DFT results

compound; symmetry; expt.; method; remark; energy of formation [eV per atom]
cubic niobium nitride; -; NbN (phase not stated): formation enthalpy -59 kcal/mol, or -1.28 eV/atom (298 K); DFT-PBEsol; -; -1.20
VCo3N; Pm-3m; -; DFT-PBE; -; 0.03
In2Ga2P2SbAs; Cm; -; DFT (LDA); doubtful: it includes the strain energy of another functional's geometry; -0.19
Ba4FeTaO8; Cmmm; -; PBE+U; -; -3.04